Relaxed structures from a DFT study of K on Al's site in AlN (P63mc)

They can include metastable forms, forms that only their symmetry keeps from distorting, and reference structures, such as a clean host or a free molecule. Many lattices were held, and may come from another functional. Learned potentials proposed many of the starting structures, and made any amorphous part.

A supercell with the defect (79 Al, 1 K and 80 N atoms, charge -2), relaxed in r2SCAN:
160
Lattice="-12.4285 0 0 6.2142 -5.3817 9.9579 -1.5536 13.4542 0" pbc="T T T"
Al -9.321 1.782 0.004
Al -4.656 4.492 0
Al -9.319 7.176 0
Al -6.21 7.176 0.004
Al -3.11 7.179 0.001
Al -7.784 9.873 -0.001
Al -1.537 9.875 -0.001
Al -6.216 12.554 0.004
Al -3.105 12.555 0.002
Al -10.875 9.82 0.121
N -10.875 11.658 0.088
Al -12.463 12.58 0.119
Al -9.287 12.579 0.118
N -4.648 -0.897 1.907
N -1.565 -0.897 1.903
N -9.321 1.794 1.911
N -6.202 1.804 1.888
N -3.108 1.786 1.885
N -0.01 1.813 1.899
N -10.875 4.485 1.898
N -7.771 4.476 1.88
N -4.655 4.493 1.896
N -1.555 4.479 1.876
N -9.314 7.161 1.894
N -6.209 7.174 1.899
N -3.111 7.177 1.897
N -0.007 7.16 1.89
N -7.775 9.869 1.901
N -4.661 9.872 1.885
N -1.545 9.869 1.901
N -10.964 -0.842 2.005
N -7.679 -0.844 2.005
N -10.874 9.757 2.008
Al -10.875 11.658 2.274
Al -10.89 0.927 2.527
Al -7.751 0.926 2.527
Al -4.661 0.899 2.492
Al -1.554 0.897 2.489
Al -9.321 3.591 2.492
Al -6.215 3.59 2.472
Al -3.1 3.581 2.471
Al -0.006 3.598 2.49
Al -10.875 6.281 2.492
Al -7.768 6.265 2.477
Al -4.658 6.281 2.522
Al -1.555 6.267 2.474
Al -9.302 8.94 2.535
Al -0.018 8.939 2.533
Al -6.213 8.978 2.478
Al -3.107 8.979 2.477
Al -7.741 11.658 2.533
Al -4.66 11.66 2.495
Al -1.579 11.658 2.531
N -9.323 -1.798 4.327
N -6.24 3.575 4.345
N -3.078 3.57 4.342
N -7.787 6.259 4.348
N -1.535 6.257 4.347
N -6.208 9 4.349
N -3.113 8.999 4.349
N -6.2 -1.798 4.418
N -3.106 -1.786 4.396
N -0.013 -1.801 4.416
N -7.77 0.916 4.413
N -4.661 0.902 4.395
N -1.549 0.893 4.388
N 1.553 0.92 4.416
N -9.325 3.594 4.392
N 0.002 3.59 4.391
N -4.66 6.276 4.421
N 1.553 6.279 4.386
N -9.3 8.955 4.424
N -0.021 8.953 4.422
Al -7.787 -0.905 4.941
Al 1.57 -0.904 4.939
Al 1.553 9.877 4.945
Al -4.658 -0.893 4.993
Al -1.553 -0.897 4.993
Al -9.32 1.807 4.993
Al -6.213 1.804 5
Al -3.104 1.798 4.989
Al -0.005 1.8 4.988
Al -4.659 4.433 4.966
Al -7.758 4.489 4.975
Al -1.563 4.487 4.974
Al 1.552 4.49 4.982
Al -9.313 7.162 5.002
Al -6.252 7.2 4.973
Al -3.068 7.199 4.973
Al -0.009 7.161 5
Al -7.753 9.861 5.01
Al -4.661 9.861 4.977
Al -1.566 9.858 5.008
N -4.659 4.066 6.727
N -6.55 7.379 6.738
N -2.771 7.376 6.738
N -3.106 -3.587 6.883
N 3.104 -3.586 6.863
N -6.25 -3.515 6.898
N 0.04 -3.521 6.897
N -7.795 -0.897 6.862
N -4.655 -0.895 6.889
N -1.544 -0.908 6.891
N 1.567 -0.875 6.861
N -6.256 1.718 6.892
N -3.06 1.719 6.883
N 0.001 1.794 6.887
N 3.102 1.807 6.888
N -7.762 4.485 6.882
N -1.558 4.482 6.881
N 1.552 4.471 6.886
N -9.382 7.165 6.892
N 0.06 7.161 6.89
Al 3.099 -1.802 7.449
Al -3.11 3.522 7.45
Al 0.003 8.961 7.449
Al 3.105 8.969 7.45
Al -6.233 -1.756 7.462
Al -3.106 -1.801 7.469
Al 0.026 -1.766 7.467
Al -7.797 0.873 7.466
Al -4.656 0.9 7.463
Al -1.532 0.871 7.48
Al 1.558 0.905 7.459
Al -6.21 3.523 7.452
Al -0.009 3.589 7.47
Al 3.117 3.595 7.472
Al -7.803 6.312 7.454
Al -1.518 6.309 7.455
Al 1.553 6.263 7.485
Al -6.264 8.998 7.457
Al -3.057 8.996 7.456
K -4.662 6.26 7.623
N -4.663 -4.488 9.38
N -1.552 -4.489 9.377
N 1.554 -4.491 9.361
N 4.661 -4.486 9.364
N -6.216 -1.781 9.366
N -3.108 -1.799 9.371
N 0.008 -1.784 9.37
N 3.102 -1.797 9.358
N -4.658 0.898 9.368
N -1.546 0.893 9.377
N 1.555 0.902 9.362
N 4.65 0.894 9.369
N -6.206 3.587 9.371
N -3.115 3.586 9.37
N -0.005 3.589 9.373
N 3.113 3.593 9.373
N -7.76 6.285 9.376
N -1.561 6.284 9.376
N 1.553 6.273 9.382
Al 0.004 -3.587 9.948
Al 3.105 -3.594 9.945
Al 4.656 -0.899 9.948
Al -6.216 -3.581 9.952
Al -4.66 -0.895 9.956
Al -1.554 -0.904 9.952
Al -6.217 1.792 9.952
Al 1.553 4.485 9.956
